Q: What does HSE06-D3(BJ)//r²SCAN+rVV10 with a CCSD(T) cluster correction give for the reaction O-H* + AlH3(NEtMe2) → O-AlH2(NEtMe2)* + H2 (first ligand exchange) on (101) surface of α-cristobalite SiO2 with 4.9 Q³ silanols per nm² (slab area 1.63 nm² per cell) (remark: r2SCAN+rVV10 missed its lab check on barriers)?
A: The Ea (from the adsorbed state) is 0.57 eV, the energy of the transition state with respect to the infinitely separated reactants is -0.34 eV and the E(TS) − E(adsorbed products) is 2.01 eV.

Task: estimate the r²SCAN+rVV10 result for the reaction N-H* + SiMe4 → N-SiMe3* + CH4 (first ligand exchange) on β-Si3N4(0001) slab with 6.0 NH2 and 6.0 NH surface sites per nm² (slab area 1.50 nm² per cell) (remark: this method missed its lab check on barriers).
Answer: Ea (from the adsorbed state) 2.35 eV, energy of the transition state with respect to the infinitely separated reactants 1.91 eV, E(TS) − E(adsorbed products) 3.03 eV and overall ΔE‡ including the desorption step (greatest rise from any state to any that follows it) 2.35 eV

Q: What does RPBE//r²SCAN+rVV10 give for the etch step (*Ge)GeI3 + I(g) → *Ge• + GeI4(g) (I• breaking the last Ge-Ge back bond) on Ge(111) with one H on each top Ge atom (1.25 nm^2 surface supercell) (remark: r2SCAN+rVV10 missed its lab check on barriers; a barrierless path may exist; other bonds change too; semilocal DFT tends to lower or remove radicals' barriers)?
A: The intrinsic activation energy (relative to the adsorbed reactant) is 0.70 eV and the Ea,overall (largest rise from any state to a later one, incl. desorption) is 0.70 eV.

Task: estimate the HSE06-D3(BJ)//r²SCAN+rVV10 with a CCSD(T) cluster correction result for the etch step (*Si)(*SiH)2Si(NH2) + HF(g) → (*Si)(*SiH)SiF(NH2) + *SiH2 (HF breaking the Si-Si chain bond) on H-terminated Si(110) (one H per surface Si atom) (supercell cross-section 1.25 nm²) (remark: r2SCAN+rVV10 missed its lab check on barriers).
Answer: energy barrier from the adsorbed reactants to the transition state 2.31 eV, ETS (relative to separated reactants) 1.87 eV and backward activation energy Ea,b 1.93 eV